DFT results

transition-state theory on ωB97M(2)//PBE0-D3(BJ) gives the gas-phase reaction Rh(C5Me5)(cod) + NH3 → Rh(NH2)(cod) + C5Me5H (cod: 1,5-cyclooctadiene) (remark: not checked against measurements; the saddle lies below the separated products; the barrier from the reactants' complex may be much higher) a base-10 logarithm of the per-molecule reaction rate in s⁻¹ at 200 °C and p(co-reactant) = 100 Pa of -20.8, a base-10 logarithm of the per-molecule reaction rate in s⁻¹ at 300 °C and p(co-reactant) = 100 Pa of -16.9 and a base-10 logarithm of the per-molecule reaction rate in s⁻¹ at 400 °C and p(co-reactant) = 100 Pa of -14.2. optB88-vdW//rev-vdW-DF2 predicts that the reaction SiCl2* → SiCl* + Cl* on Si-terminated ZrSi2(021) (axes c < a < b) (remark: not checked against measurements) has a reaction energy at infinite separation of the adsorbed species of -0.77 eV. r2SCAN gives Cu on Al's site at the superlattice intrinsic stacking fault on (111) in Al3Sc (Pm-3m) (with a shift of 1/3[-1-12]) a Bader charge of Cu at the site nearest the fault plane of -1.05 e, a distance between copper and its closest atom, for Cu on the site nearest the fault plane of 2.654 Å, a Q_Bader(Cu), far from the fault of -0.93 e, a distance between Cu and its closest neighboring atom, far from the fault of 2.819 Å and a ΔV_rel at a site remote from the fault plane of -3.9 Å³. LAK on r2SCAN geometries predicts that an O atom (bonded to 2 In, 1 Ga and 1 Zn at 1.84 to 2.35 Å) in amorphous phase of In-Ga-Zn-O with 1:1:2 cation stoichiometry (defect-free, melt-quenched sample 3) (remark: such values missed their lab check; a learned potential made the glass) has a ¹⁷O quadrupolar coupling constant C_Q of -2.56 MHz. r2SCAN+rVV10 predicts that wz-GaN:Mg,Ti with 16.7% Mg and 16.7% Ti as percentages of all cation sites (relaxed lattice parameters and positions (zero stress), one Ga32Mg8Ti8N48 SQS, no configurational averaging) (remark: not checked against measurements) has a longitudinal acoustic velocity along c (open circuit) of 7.67 km/s. PBE0-D3(BJ) gives the gas-phase reaction W(SiMe3)Cl5 → WCl5 + SiMe3 a d(W-Si) to the leaving ligand in the reactant of 2.616 Å, a total Wiberg-Mayer bond index to the leaving ligand of 0.58, a k_rel (relaxed force constant) of the bond undergoing dissociation of 83 N/m, a q_Bader(LG), reactant (LG = leaving group) of 0.55 e and a vertical electronic dissociation energy (unrelaxed fragments) of 210 kJ/mol. rev-vdW-DF2 predicts that Mg substituting for one Ni atom at a depth of 2.1 Å in Al/Ni-terminated NiAl(110) has a height of the magnesium atom over the uppermost atoms of the pristine surface of -1.93 Å, a shift of Mg from its lattice site of 0.21 Å, a distance from the magnesium atom to its nearest aluminum neighbor of 2.61 Å, a distance from the magnesium atom to its nearest nickel neighbor of 2.65 Å, a QTAIM charge of Mg of 1.46 e and a maximum host-atom displacement of 0.33 Å. r2SCAN predicts that a Ga atom (bonded to 5 O; 3.51 Å from the defect) at an O vacancy (charge 0; the missing O was bonded to 1 In, 1 Ga and 1 Zn; nearest metals Zn at 1.7 Å, Ga at 1.7 Å, In at 2.5 Å, Ga at 2.6 Å and In at 2.9 Å) in InGaZnO4 in the amorphous phase (remark: such values missed their lab check; a learned potential made the glass; includes a lasting rearrangement of the glass) has a ⁷¹Ga QCC (C_Q) of -15.0 MHz and an asymmetry η_Q of the quadrupole coupling tensor of 0.10. LDA predicts that ZrO2 with the monoclinic P21/c structure and 6.25% cationic substitution by C (relaxed lattice parameters and positions (zero stress), one Zr30C2O64 SQS, no configurational averaging) has a tr(ε^S)/3 (static, relative) of 18.1, a lowest principal static dielectric constant at constant strain of 15.9, a middle eigenvalue of the static dielectric tensor at fixed strain of 18.9 and a largest eigenvalue of the static dielectric tensor at fixed strain of 19.6. RPBE//r2SCAN+rVV10 gives the reaction AsH3(g) → AsH2* + H* (dissociative adsorption) at the two atoms of one dimer (bare Si and bare Si) on clean Si(001)-2×1, with one Sb atom just under the site (2.36 nm² cell) (remark: not checked against measurements; its electronic state is in doubt) an adsorption energy before reaction (negative if bound) of -0.40 eV. optB88-vdW//r2SCAN+rVV10 predicts that tricarbonyl(trimethylenemethane)ruthenium adsorbed on a full inhibitor layer of trimethoxy(propyl)silane (bound by Si(nPr)(OMe)3 → SiC6H15O3* + ½ H2; 1.8 per nm²) on bare platinum(111) (in-plane cell area 1.67 nm²) (remark: not checked against measurements) has a molecular E_ads, negative for exothermic adsorption of -0.71 eV. ωB97M-V//r2SCAN+rVV10 with a CCSD(T) cluster correction gives the etch step (*Si)SiCl3 + HCl(g) → *SiH + SiCl4(g) (HCl breaking the last Si-Si back bond; once the site has reacted with 2 HCl) on Si(111), with one H on each top Si atom (1.15 nm² cell) (remark: not checked against measurements; a better way to the gas may need less; other bonds change too; the product probably lies well above its usual form) a product desorption energy of 0.40 eV.